According to PBEsol on r²SCAN geometries, O on N's site (in the electrode's outer plane; nearest its centre are O at 0.0 Å, Ti at 2.1 Å and Ti at 2.2 Å) in a stack of TiN(001)/m-ZrO2(010)/TiN(001) stack (remark: atoms' shifts narrowly missed their lab check; one small model of the interface; the stack has a lower, rebuilt form; the stack's own moments are left out) has a defect-induced N 1s XPS binding energy shift in the initial-state approximation, averaged over 3 atoms located 3.0 Å from the center of the defect of 0.04 eV, a defect-induced O 1s XPS binding energy shift in the initial-state approximation, averaged over 2 atoms located 3.0 Å from the center of the defect of 0.03 eV and a defect-induced initial-state ΔEB(N 1s) for one atom at a distance of 3.1 Å from the defect center of 0.01 eV.

According to PBEsol on HSE06 geometries, an N dangling bond (backed by two Si) (charge -1; 3.5 Å into the amorphous Si3N4 from the interface at the N face (000-1) of Al0.25Ga0.75N; nearest its centre are N at 0.0 Å, Si at 1.6 Å and Si at 1.7 Å) in a stack of Si3N4/Al0.25Ga0.75N system (polar Al0.25Ga0.75N orientations) (remark: atoms' shifts narrowly missed their lab check; one small model of the interface) has a defect-induced initial-state ΔEB(N 1s) for one atom at a distance of 0.0 Å from the defect center of -2.00 eV, a defect-induced initial-state ΔEB(Si 2p) for one atom at a distance of 1.6 Å from the defect center of -1.17 eV, a defect-induced initial-state ΔEB(Si 2p) for one atom at a distance of 1.7 Å from the defect center of -0.96 eV, a defect-induced N 1s XPS binding energy shift in the initial-state approximation, averaged over 2 atoms located 2.6 Å from the center of the defect of -0.61 eV, a defect-induced initial-state ΔEB(N 1s) for one atom at a distance of 2.7 Å from the defect center of -0.73 eV and an initial-state ΔBE(N 1s) due to the defect (avg. of 2 atoms, lower ΔBE of 2 site types 2.8 Å from defect center) of -0.72 eV.

According to PBEsol on HSE06 geometries, a Ga dangling bond (backed by three N) with Si in place of the Ga (charge 0; 0.5 Å into the Al0.25Ga0.75N from the interface at the metal face (0001) of Al0.25Ga0.75N; nearest its centre are Si at 0.0 Å, N at 1.9 Å and N at 1.9 Å) in a stack of SiO2/Al0.25Ga0.75N system (polar Al0.25Ga0.75N orientations) (remark: atoms' shifts narrowly missed their lab check; one small model of the interface) has a defect-induced N 1s core-level binding energy shift (initial-state approximation, single atom at 1.9 Å from the defect centre, lower-valued of 2 groups there) of 0.14 eV, a defect-induced N 1s XPS binding energy shift in the initial-state approximation, averaged over the 2 atoms forming the higher-valued of 2 sets located 1.9 Å from the center of the defect of 0.23 eV, a defect-induced initial-state ΔEB(Ga 2p) for one atom at a distance of 3.0 Å from the defect center of 0.05 eV, a defect-induced Ga 2p core-level binding energy shift (initial-state approximation, single atom at 3.1 Å from the defect centre, lower-valued of 2 groups there) of 0.13 eV, an initial-state Ga 2p BE shift due to the defect for the atom with the higher of 2 distinct values 3.1 Å from its center of 0.19 eV and a defect-induced initial-state ΔEB(Al 2p) for one atom at a distance of 3.2 Å from the defect center of 0.20 eV.